According to r2SCAN+U, O$_7$Pt$_3$Zn (Pmn2$_1$) has a magnetic moment of 0.00 μB per atom.
According to r²SCAN, AsInLiPZn (Pmm2) has a magnetic moment of 0.00 μB per atom.
According to r²SCAN, Li$_2$O$_2$ (C2/m) has an energy above competing phases of 22 meV/atom.
At the r2SCAN+rVV10 level, Mg$_5$N$_2$S$_2$ (P-3m1) shows a density of 2.82 g/cm³, an energy above competing phases of 114 meV/atom and a cohesive energy of 3.93 eV/atom.
According to r²SCAN, KSbSe$_6$Sn$_2$ (P-31m) has a shear modulus of 11 GPa and a Young's modulus of 28 GPa.
According to r²SCAN, TlGe2Te3 (Imm2) has a density of 6.79 g/cm³, an energy above competing phases of 88 meV/atom, a cohesive energy of 2.85 eV/atom and a states at Fermi level of 0.18 per eV per atom.
According to r²SCAN, the (102) surface of LiGaSn2N4 (I-42m) has a surface energy of 1.81 J/m².
At the HSE level, Ag$_2$LiO$_4$Sb (P2/m) shows a formation energy of -1.06 eV per atom.